Simulation summary

r2SCAN run on Sr2Zn15In2 (R-3m) finished: formation energy = -0.18 eV atom⁻¹
r2SCAN run on S3ScTb (Pnma, no. 62) finished: electron band mass = 1.30 m_e
r2SCAN run on CdCsF5Pd (Imma, no. 74) finished: first-neighbor distance r(Pd–F) = 1.97 Å, first-neighbor distance r(Cd–F) = 2.21 Å, first-neighbor distance r(Cs–F) = 3.05 Å
r2SCAN run on CaSnSr (Pnma, no. 62) finished: effective electron mass in the b direction = 0.12 m_e, electron effective mass along c = 0.63 m_e, electron m* (∥ a) = 0.80 m_e